silicon (Si) (No. 227), periodically ordered alloy containing 1 B_Si per 32 Si lattice sites, cell formula Si<sub>31</sub>B, SG I-43m, charge 0, shear plane (111), shear direction [11-2], other σ<sub>ij</sub> = 0 by HSE06 on r2SCAN geometries (remark: not checked against measurements; a rough estimate, from a coarse k-mesh; earlier instabilities weren't tested) -> theoretical shear strength estimated at the r2SCAN peak-stress strain 10.0 GPa
gallium arsenide (GaAs) (No. 216), periodically ordered alloy containing 1 Be_Ga per 8 Ga lattice sites, cell formula Ga<sub>7</sub>BeAs<sub>8</sub>, SG F-43m, charge 0, shear plane (111), shear direction [11-2], other σ<sub>ij</sub> = 0 by r2SCAN (remark: not checked against measurements; earlier instabilities weren't tested) -> theoretical strength in shear τ<sub>th</sub> (first local maximum of the Cauchy stress) 6.70 GPa, engineering shear strain γ<sub>m</sub> corresponding to the stress maximum 38.5 %, relative change in theoretical shear strength compared with the undoped material 5.5 %
aluminum nitride (AlN) (No. 186), periodically ordered alloy containing 1 As_N per 8 N lattice sites, B4 parent lattice, cell formula Al<sub>8</sub>N<sub>7</sub>As, cell symmetry P3m1, total charge 0, shear plane (10-10), shear direction [-12-10], all other stresses zero by r2SCAN (remark: not checked against measurements; earlier instabilities weren't tested) -> theoretical strength in shear τ<sub>th</sub> (first local maximum of the Cauchy stress) 13.2 GPa, engineering shear strain γ<sub>m</sub> corresponding to the stress maximum 24.5 %, relative change in theoretical shear strength compared with the undoped material -33.9 %
hexagonal zinc oxide (ZnO) (No. 186), WZ, (10-11)[-12-10] shear loading, other σ<sub>ij</sub> = 0 by HSE06 on r2SCAN geometries (remark: the same calculation in r2SCAN missed its lab check) -> theoretical shear strength estimated at the r2SCAN peak-stress strain 9.09 GPa
monoclinic gallium oxide (Ga<sub>2</sub>O<sub>3</sub>) (No. 12), monoclinic β-gallia structure with a > c > b and β = 104°, sheared along [001] on (100), all other stresses zero by PBEsol (remark: the same calculation in r2SCAN missed its lab check; the crystal gives way abruptly) -> theoretical strength in shear τ<sub>th</sub> (first local maximum of the Cauchy stress) 15.0 GPa
hexagonal silicon carbide (SiC) (No. 186), 4H polytype, pure shear stress on the (11-22) plane in the [11-2-3] direction by PBEsol (remark: the same calculation in r2SCAN missed its lab check) -> theoretical strength in shear τ<sub>th</sub> (first local maximum of the Cauchy stress) 51.7 GPa
cubic indium phosphide (InP) (No. 216), shear plane (110), shear direction [001], remaining stresses zero by HSE06 on r2SCAN geometries (remark: the same calculation in r2SCAN missed its lab check) -> theoretical shear strength estimated at the r2SCAN peak-stress strain 12.3 GPa
cubic cobalt disilicide (CoSi<sub>2</sub>) (No. 225), fluorite phase, (111)[-1-12] shear deformation with the remaining strain components free to relax by PBEsol (remark: the same calculation in r2SCAN missed its lab check; in r2SCAN an instability sets in before the peak) -> theoretical strength in shear τ<sub>th</sub> (first local maximum of the Cauchy stress) 17.7 GPa
cubic germanium (Ge) (No. 227), shear plane (111), shear direction [11-2], isotropic tension held at 2 GPa, remaining stresses relaxed, with the hydrostatically expanded crystal as the stress and strain reference by RPBE (remark: not checked against measurements) -> theoretical strength in shear τ<sub>th</sub> (first local maximum of the Cauchy stress) 5.05 GPa, engineering shear strain γ<sub>m</sub> corresponding to the stress maximum 28 %
cubic titanium nitride (TiN) (No. 225), shear plane (110), shear direction [1-10], remaining stresses zero by PBEsol (remark: the same calculation in r2SCAN missed its lab check; in r2SCAN an instability sets in before the peak) -> theoretical strength in shear τ<sub>th</sub> (first local maximum of the Cauchy stress) 32.1 GPa
gallium nitride (GaN) (No. 186), periodically ordered alloy containing 1 Al_Ga per 6 Ga lattice sites, B4 parent lattice, cell formula Ga<sub>5</sub>AlN<sub>6</sub>, cell symmetry P31m, total charge 0, shear plane (10-10), shear direction [-12-10], all other stresses zero by HSE06 on r2SCAN geometries (remark: not checked against measurements; earlier instabilities weren't tested) -> theoretical shear strength estimated at the r2SCAN peak-stress strain 21.0 GPa
cubic platinum (Pt) (No. 225), shear plane (111), shear direction [-1-12], remaining stresses zero by RPBE (remark: the same calculation in r2SCAN missed its lab check; sensitive to the electronic smearing; in r2SCAN an instability sets in before the peak) -> theoretical strength in shear τ<sub>th</sub> (first local maximum of the Cauchy stress) 4.35 GPa
cubic copper (Cu) (No. 225), shear plane (110), shear direction [1-10], remaining stresses zero by r2SCAN (remark: this method missed its lab check) -> theoretical strength in shear τ<sub>th</sub> (first local maximum of the Cauchy stress) 2.49 GPa, theoretical strength as a fraction of the shear modulus (τ<sub>th</sub>/μ) 0.085
cubic zirconium nitride (ZrN) (No. 225), shear plane (111), shear direction [11-2], remaining stresses zero by RPBE (remark: the same calculation in r2SCAN missed its lab check; in r2SCAN an instability sets in before the peak) -> theoretical strength in shear τ<sub>th</sub> (first local maximum of the Cauchy stress) 35.9 GPa